{"formula": "monoclinic Ge2STe", "sg": "Pm", "xc": "r2SCAN+rVV10", "average nearest-neighbor distance around S (CN = 3) [Å]": 2.466}